First-principles data

We ran BEEF-vdW on a Fe atom occupying a Ga lattice site in GaTi2C MAX phase [P6_3/mmc, No. 194] (1 out of 8) and found that its density of states within about 0.4 eV of the Fermi level is 0.514 states/eV per atom, its spin polarisation near the Fermi level is -4.33 % and its largest spin moment on one atom is 2.403 μB.